* In2GaAlO6 in P-6m2, neutral O vacancy (V_O) (next to 1 Al), pure-element reservoirs, 30-atom supercell: SevenNet-0 (machine-learned potential) E_form 4.50 eV
* ordered GeS0.5Se0.5 in Pmn21, neutral S antisite on the Se site (S_Se), +2.4% biaxial strain in the (010) plane of the ordered structure, 32-atom supercell, referenced to the pure elements: PET-OMat-S (machine-learned potential) (remark: doubtful: it includes the strain energy of another functional's geometry) E_form -0.07 eV
* aluminum nitride (AlN), neutral O in an interstitial position (O_i), pure-element reservoirs, 48-atom supercell: SevenNet-l3i5+D3(BJ) (machine-learned potential) E_form 1.56 eV
* lithium metal (Li) in Im-3m, neutral Li self-interstitial (Li_i), pure-element reservoirs, 32-atom supercell: DFT-PBE E_form 0.62 eV
* MnBi2Se2Te2 in P1, neutral Mn antisite on the Bi site (Mn_Bi) (site 2 of 2), pure-element reservoirs, 28-atom supercell: rVV10 E_form 0.60 eV
* LaYAl2O6 in R32, neutral Y-on-Al antisite, 40-atom cell, from the pure elements: MACE-MPA-0+D3(BJ) (machine-learned potential) E_form 1.73 eV
* chalcopyrite magnesium silicon nitride in I-42d, neutral Mg vacancy (V_Mg), pure-element reservoirs, 32-atom supercell: DFT-PBEsol E_form 5.95 eV
* AgO in P42/mmc, neutral H interstitial, 32-atom cell, O-rich: DFT-r2SCAN E_form 2.04 eV
* SnPtSe4 in P-3m1, neutral Sn antisite on the Se site (Sn_Se) (next to 3 Sn), pure-element reservoirs, 24-atom supercell: optB88-vdW (remark: doubtful: it includes the strain energy of another functional's geometry) E_form 1.16 eV
* TaNb3PN3 in Pm, neutral H interstitial, 32-atom cell, from the pure elements: DFT-PBEsol E_form 0.23 eV
* Li2LaAl in Fm-3m, neutral La antisite on the Al site (La_Al), pure-element reservoirs, 32-atom supercell: DFT-PBE E_form 2.44 eV
* InGa5N6 in Pm, neutral Ga vacancy (V_Ga) (site 2 of 5), pure-element reservoirs, 24-atom supercell: MACE-MPA-0 (machine-learned potential) E_form 6.90 eV
* rhombohedral boron nitride, neutral B vacancy (V_B), in the boron-rich limit, using a cell of 32 atoms: SevenNet-0 (machine-learned potential) (remark: doubtful: it includes the strain energy of another functional's geometry) E_form 9.70 eV
* Hf2SnSiO8 in I-4m2, neutral Sn antisite on the Hf site (Sn_Hf) (4-fold site), pure-element reservoirs, 48-atom supercell: PET-OMat-S (machine-learned potential) E_form 6.16 eV
* rock-salt lead telluride, neutral Pb vacancy (V_Pb), in the tellurium-rich limit, using a cell of 32 atoms: DFT-PBE (remark: doubtful: it includes the strain energy of another functional's geometry) E_form 1.01 eV
* ordered Ba0.1Sr0.1Ca0.8 in P4/m, neutral Ca vacancy (V_Ca) (next to 1 Ba, 9 Ca and 2 Sr), pure-element reservoirs, 30-atom supercell: PBE+D3(BJ) (remark: doubtful: it includes the strain energy of another functional's geometry) E_form 1.16 eV